{"formula": "reaction NH* → H* + N* on Si-terminated C54-TiSi2(111)", "xc": "harmonic transition-state theory on optB88-vdW//rev-vdW-DF2", "remark": "the same calculation in rev-vdW-DF2 missed its lab check on barriers", "base-10 logarithm of the forward reaction rate constant in s⁻¹ at 200 °C": 2.3, "base-10 logarithm of the forward reaction rate constant in s⁻¹ at 300 °C": 4.2, "base-10 logarithm of the forward reaction rate constant in s⁻¹ at 400 °C": 5.6, "log10 k_b (s⁻¹ per site, unit coverages) at 300 °C": 1.4}
{"formula": "clean silicon (001) 2×1 surface under an equibiaxial in-plane strain of −3.0%", "case": "reaction Si2H6(g) → Si2H5* + H* (dissociative adsorption) at the two atoms of one dimer (bare Si and bare Si), surface cell area 2.22 nm²", "xc": "RPBE//r2SCAN+rVV10", "remark": "r2SCAN+rVV10 missed its lab check on barriers", "activation energy from the adsorbed state [eV]": 0.25, "saddle-point energy relative to the separated reactants [eV]": 0.37, "activation energy of the reverse reaction [eV]": 1.96, "ΔE‡_overall, largest rise from any state to a subsequent one [eV]": 0.37}